First-principles data

r2SCAN meta-GGA predicts that a Ga atom (bonded to 4 O; 3.45 Å from the defect) at an O vacancy with one H 3.0 Å away (charge -1; as H on metal; the missing O was bonded to 3 Ga; the metals nearest to the vacant site are Ga at 1.5 Å, Ga at 1.8 Å, Ga at 2.3 Å, Ga at 3.2 Å and Ga at 3.5 Å) in amorphous Ga2O3 (remark: not checked against measurements; a learned potential made the glass; metals trap two of the electrons; without the cell's charged background, about 0.2 eV higher per unit of positive charge; with the core hole its sign may differ) has a Ga 1s binding energy shift in the initial-state approximation, relative to the Ga mean in the pristine film of -0.62 eV and an initial-state chemical shift of the Ga 1s XPS binding energy from the same atom's defect-free value of -0.03 eV.

rev-vdW-DF2 on r2SCAN+rVV10 geometries predicts that the reaction Si-N + H2 → Si-H + H-N of one molecule with one Si-N bond in amorphous hydrogenated silicon carbonitride (a-SiCN:H) containing 21 at.% hydrogen (Si46N32C26H28 model) (at one 1.79 Å bond picked as typical, with the attacked Si bonded to 4 N, and the leaving N to 3 Si at angles of 115° and 124° to the bond) (remark: not checked against measurements; the glass is a bond-switching model; this glass's gap and easiest reactions may be those of defects) has a pre-reaction complex (PRC) formation energy from the free gas molecule and the empty glass host of 0.48 eV.

HSE06 hybrid DFT predicts that the zirconium–titanium complex (Zr_Hf–Ti_Hf) in polar orthorhombic hafnium dioxide (space group Pca21) (charge +1, spin 1/2, about C1 symmetry, nucleus: O with 3 Hf at 2.05 to 2.15 Å, 2.71 Å from the atom with the most spin) (remark: a lower, rearranged state exists; the electron may be partly the host's own) has a smallest-magnitude principal value of the ¹⁷O hyperfine tensor of 0.50 MHz, an oxygen-17 hyperfine interaction tensor eigenvalue with the middle absolute value of 0.71 MHz, a ¹⁷O principal hyperfine coupling constant (largest in magnitude) of -18.8 MHz and a core-polarization contribution to the ¹⁷O isotropic hyperfine coupling constant of 5.33 MHz.

transition-state theory on r2SCAN+rVV10 with PBEsol's prefactor predicts that an adsorbed Ta monomer at a type-B step (triangular microfacet) on Hf(0001) (remark: this method missed its lab check on barriers; the adatom is metastable, as it's lower once it enters or rearranges the surface; the slab's magnetism may be an artefact; the prefactor is assumed, and may be tenfold off) has a kex,down per path (T = 25 °C) of 4.3e+09 s⁻¹, a kex,down per path (T = 100 °C) of 1.4e+10 s⁻¹ and a kex,down per path (T = 250 °C) of 5e+10 s⁻¹.